DFT (LDA) run on FeAgCu2 [I-4m2, #119] finished: density of states within about 0.2 eV of the Fermi level = 0.853 states/eV per atom, mean Fermi velocity = 2.877 10⁵ m/s, spin polarisation near the Fermi level = -67.25 %, shear modulus (Hill average) = 51.22 GPa, Young's modulus (Hill average) = 139.9 GPa, elastic constant C11 = 203.2 GPa
DFT-r2SCAN run on Sc2CoRh3Sn2 [Fmmm, #69], uniaxially strained by +3% along [100] finished: density of states within about 0.2 eV of the Fermi level = 0.492 states/eV per atom, energy relative to the unstrained cell = 5.081 meV/atom, uniaxial stress, positive in tension = 3.696 GPa
HSE06+D3(BJ) run on HfSnPtTe6 [P3m1], at 4.5 GPa finished: density of states within about 0.2 eV of the Fermi level = 0.246 states/eV per atom
DFT-r2SCAN run on Al2B2NAs3 [Amm2], on the lattice of Ga2B2NAs3 finished: density of states within about 0.2 eV of the Fermi level = 0.121 states/eV per atom
BLYP run on Sc4Ag2MgAl [R-3m], +0.75% uniaxial strain along [11-20] finished: density of states within about 0.2 eV of the Fermi level = 1.148 states/eV per atom
HSE12s run on SrNi2Ga5 [Immm] finished: density of states within about 0.2 eV of the Fermi level = 0.243 states/eV per atom
DFT-PBEsol run on Ni3Fe3Cu2 [Cmmm, #65] finished: density of states within about 0.2 eV of the Fermi level = 0.783 states/eV per atom, spin polarisation near the Fermi level = -54.17 %, largest spin moment on one atom = 2.769 μB
DFT-PBEsol run on Gd3SnC [Pm-3m, #221] finished: density of states within about 0.2 eV of the Fermi level = 0.530 states/eV per atom, spin polarisation near the Fermi level = -13.96 %, largest spin moment on one atom = 6.853 μB
PBEsol+U run on TaV2MoO6 [R3, #146], biaxially strained by +1.6% in the (0001) plane finished: density of states within about 0.2 eV of the Fermi level = 0.213 states/eV per atom, spin polarisation near the Fermi level = -82.87 %, largest spin moment on one atom = 1.824 μB
DFT (LDA) run on Sc2CS [R-3m, #166] finished: density of states within about 0.2 eV of the Fermi level = 0.072 states/eV per atom
DFT-PBEsol run on Sc4Sb2SiP [P-3m1, #164] finished: density of states within about 0.2 eV of the Fermi level = 0.364 states/eV per atom, shear modulus (Hill average) = 36.32 GPa, Young's modulus (Hill average) = 94.73 GPa, elastic constant C11 = 102.8 GPa, elastic constant C12 = 56.17 GPa, elastic constant C13 = 72.96 GPa
DFT (LDA) run on Ca4Ni4Pb [C2/m, #12] finished: density of states within about 0.2 eV of the Fermi level = 0.665 states/eV per atom
HISS run on Zr2Ag2Mg3Sn [Fmmm, #69], cell parameters taken from Zr2Ag2In3Sn finished: density of states within about 0.2 eV of the Fermi level = 0.523 states/eV per atom
TM run on NbSn2Se6 [C2/m, #12], at 1 GPa finished: density of states within about 0.2 eV of the Fermi level = 0.228 states/eV per atom
DFT (LDA) run on Ta2Rh2In [I4/mmm, #139] finished: density of states within about 0.2 eV of the Fermi level = 0.826 states/eV per atom
DFT (LDA) run on Ba2OsP2 [I4/mmm] finished: density of states within about 0.2 eV of the Fermi level = 0.538 states/eV per atom, spin polarisation near the Fermi level = -25.50 %, largest spin moment on one atom = 0.265 μB
AM05 run on InAsS2 [R-3m, #166] finished: density of states within about 0.2 eV of the Fermi level = 0.194 states/eV per atom, mean Fermi velocity = 7.820 10⁵ m/s
DFT-r2SCAN run on NiCo2Cu2Al [Imm2, #44] finished: density of states within about 0.2 eV of the Fermi level = 0.563 states/eV per atom, spin polarisation near the Fermi level = -44.82 %, largest spin moment on one atom = 1.800 μB
DFT-PBEsol run on MnFe3Co2Ni2 [Amm2, #38], at 15 GPa finished: density of states within about 0.2 eV of the Fermi level = 1.147 states/eV per atom, spin polarisation near the Fermi level = 20.22 %, largest spin moment on one atom = 2.097 μB
DFT-r2SCAN run on VCoSi [P-62m], on the lattice of MnCoSi finished: density of states within about 0.2 eV of the Fermi level = 0.731 states/eV per atom, spin polarisation near the Fermi level = 16.62 %, largest spin moment on one atom = 0.697 μB
OFR2 run on Y2GaAl4Si [Amm2, #38], biaxially strained by -0.75% in the (001) plane finished: density of states within about 0.2 eV of the Fermi level = 0.230 states/eV per atom
DFT-r2SCAN run on Mo3Au [Pm-3n, #223] finished: density of states within about 0.2 eV of the Fermi level = 0.722 states/eV per atom, shear modulus (Hill average) = 69.80 GPa, Young's modulus (Hill average) = 192.1 GPa, elastic constant C11 = 467.0 GPa, elastic constant C12 = 153.3 GPa, elastic constant C44 = 37.74 GPa
DFT (LDA) run on Pt3Se2 [R32, #155] finished: density of states within about 0.2 eV of the Fermi level = 0.373 states/eV per atom
LAK run on Pb5GeSn4 [R3m, #160] finished: density of states within about 0.2 eV of the Fermi level = 0.183 states/eV per atom